[HSE06] regular Si-Si bond with added 2 F near the interface of SiO2 on Si(001) (model 2), at a depth of 1.9 Å in the Si from interface 1 (remark: one site in one model; the defect moves or rebonds away from this site; this method missed its lab check): isotropic Si-29 hyperfine coupling of the atom with the most spin (charge state +1) = -204.9 MHz